First-principles data

trigonal AlW (P3m1); r2SCAN; volume 16 Å³ per atom
tetragonal Ni (nickel) (I4/mmm), pressure: 2 GPa; LDA (remark: doubtful); net magnetic moment 0.6 μB per atom [measured: Ni (Fm-3m) at ambient pressure: saturation moment per atom 0.6 μB (bulk)]
orthorhombic Ca₂CdGeO₅ (Pmm2), [100], [001] shear strain component = +1.5%; PET-OMAD-S (machine-learned potential); energy relative to the unstrained cell 0.132 meV/atom; shear stress 0.111 GPa
GeSe, sheet, -0.5% biaxial strain in its plane; PBE; mean distance to the nearest neighbour 2.557 Å; height between the outermost atoms 1.455 Å; shortest distance from Ge to its first shell of neighbours 2.557 Å; longest distance from Ge to its first shell of neighbours 2.557 Å
cubic K₂SeBr₆ (potassium hexabromoselenate) (Fm-3m), ε_[110] = +1%, uniaxial; r2SCAN (remark: doubtful); hole mass (harmonic mean over directions) 1.079 m_e
monoclinic TiRuO₄ (P2₁/c), pressure: 10 GPa; BLYP; net magnetic moment 0.0 μB per atom
orthorhombic ordered AlP₀.₇₅As₀.₂₅ (Amm2), uniaxial ε_[010] = +2.4%, ε⊥ = 0; HSE06; calculated band gap 2.1 eV
tetragonal ordered Ga₀.₈Al₀.₂As (I-4); PET-MAD-S 1.6+D3(BJ) (machine-learned potential); bulk modulus 68 GPa